monoclinic zirconium oxide (#14), F-Ti pair (F(i)–Ti(Zr)), charge -2, spin 1/2, about C1 symmetry, nucleus: Zr with 7 O at 2.08 to 2.25 Å, 3.39 Å from the atom with the most spin by PBEsol on HSE06 geometries (remark: hardly checked against measurements for such a metal; the isotropic part is numerically unsure by about 3 MHz; the isotropic part lacks core polarization) → a_iso(⁹¹Zr) -5.91 MHz
HfZrO4 (Pc), Ga on Hf's site next to W on Hf's site, polar orthorhombic phase, Hf and Zr in alternate (001) planes, charge 0, spin 1/2, about C1 symmetry, nucleus: Zr with 7 O at 2.02 to 2.32 Å, 3.46 Å from the atom with the most spin by PBEsol on HSE06 geometries (remark: hardly checked against measurements for such a metal; the isotropic part is numerically unsure by about 3 MHz; the isotropic part lacks core polarization) → a_iso(⁹¹Zr) -12.6 MHz